{"formula": "Li3Ga3SnGe2", "sg": "P63mc", "xc": "r2SCAN", "net magnetic moment μ [μB/atom]": 0.00}
{"formula": "TiMn2Si6", "sg": "C222", "xc": "r2SCAN", "net magnetic moment μ [μB/atom]": 0.00}
{"formula": "Sr₂(BH₄)₃F", "sg": "Cmcm", "xc": "r2SCAN", "net magnetic moment μ [μB/atom]": 0.00}
{"formula": "LiCoAlF₆", "sg": "P312", "xc": "r²SCAN+U", "net magnetic moment μ [μB/atom]": 0.00}
{"formula": "K8Ni2Mo3O16", "sg": "C2", "xc": "r²SCAN+U", "remark": "the magnetic order is undecided", "net magnetic moment μ [μB/atom]": 0.07}
{"formula": "InSCl", "sg": "P2₁/m", "xc": "r2SCAN", "net magnetic moment μ [μB/atom]": 0.00}
{"formula": "Gd7Tl3C2", "sg": "Cmmm", "xc": "r2SCAN", "net magnetic moment μ [μB/atom]": 4.26}
{"formula": "CsYZn₃Se₅", "sg": "R3m", "xc": "r2SCAN", "net magnetic moment μ [μB/atom]": 0.00}
{"formula": "KAu3Sn2", "sg": "C2/m", "xc": "r2SCAN", "net magnetic moment μ [μB/atom]": 0.00}
{"formula": "GeTe", "sg": "Cmc21", "xc": "r²SCAN+rVV10", "net magnetic moment μ [μB/atom]": 0.00}
{"formula": "CsMnBr₂Cl₂", "sg": "R3̄", "xc": "r2SCAN", "net magnetic moment μ [μB/atom]": 0.67}
{"formula": "Ba₂SrCu₃O₆", "sg": "C2/m", "xc": "HSE06", "net magnetic moment μ [μB/atom]": 0.00}
{"formula": "kieserite-type ZnSeO₄·H₂O", "xc": "r²SCAN+rVV10", "net magnetic moment μ [μB/atom]": 0.00}
{"formula": "Cs₂BaTe₂", "sg": "Cmc2₁", "xc": "PBE", "net magnetic moment μ [μB/atom]": 0.00}
{"formula": "Ti₅ZnSb₃", "sg": "P6₃/mcm", "xc": "PBE", "net magnetic moment μ [μB/atom]": 0.00}
{"formula": "DyPd₂Ga", "sg": "Fm3̄m", "xc": "PBE", "remark": "4f moments left out", "net magnetic moment μ [μB/atom]": 0.00}
{"formula": "NaIr₂Ge₂", "sg": "I4/mmm", "xc": "r2SCAN", "net magnetic moment μ [μB/atom]": 0.00}
{"formula": "SrYb2I6", "sg": "P-62m", "xc": "r²SCAN+rVV10", "net magnetic moment μ [μB/atom]": 0.00}
{"formula": "PaUV", "sg": "P6₃/mmc", "xc": "PBE", "net magnetic moment μ [μB/atom]": 0.00}
{"formula": "Na₂Si(BO₃)₂", "sg": "R3̄m", "xc": "r²SCAN+rVV10", "net magnetic moment μ [μB/atom]": 0.00}
{"formula": "AlSbTe", "sg": "C2/m", "xc": "r²SCANh", "net magnetic moment μ [μB/atom]": 0.00}
{"formula": "Zr₃O₄TeS", "sg": "P4mm", "xc": "r²SCAN+rVV10", "net magnetic moment μ [μB/atom]": 0.00}
{"formula": "lithium tetrathioantimonate (Li₃SbS₄)", "sg": "Pmn2₁", "xc": "PBEsol", "net magnetic moment μ [μB/atom]": 0.00}
{"formula": "beryllium orthosilicate (Be₂SiO₄)", "sg": "Pmn2₁", "xc": "HSE06", "net magnetic moment μ [μB/atom]": 0.00}
{"formula": "Li₃Sc₃Pt₂Sn₃", "sg": "P3m1", "xc": "r2SCAN", "net magnetic moment μ [μB/atom]": 0.00}
{"formula": "holmium monobismuthide (HoBi)", "sg": "Fm3̄m", "xc": "r2SCAN", "remark": "4f moments left out", "net magnetic moment μ [μB/atom]": 0.00}
{"formula": "α-PbO2-type silicon dioxide", "xc": "PBE", "net magnetic moment μ [μB/atom]": 0.00}
{"formula": "CeCoAl", "sg": "Cmcm", "xc": "PBE", "net magnetic moment μ [μB/atom]": 0.00}
{"formula": "Au₂SiS₄", "sg": "C2/m", "xc": "r²SCAN+rVV10", "net magnetic moment μ [μB/atom]": 0.00}
{"formula": "CoCrF₆", "sg": "P1̄", "xc": "r²SCAN+U", "net magnetic moment μ [μB/atom]": 0.12}
{"formula": "RbCa₂InI₆", "sg": "P2₁/m", "xc": "r²SCAN+rVV10", "net magnetic moment μ [μB/atom]": 0.00}
{"formula": "Sc₂Sb", "sg": "P4/nmm", "xc": "r2SCAN", "remark": "the magnetic order is undecided", "net magnetic moment μ [μB/atom]": 0.14}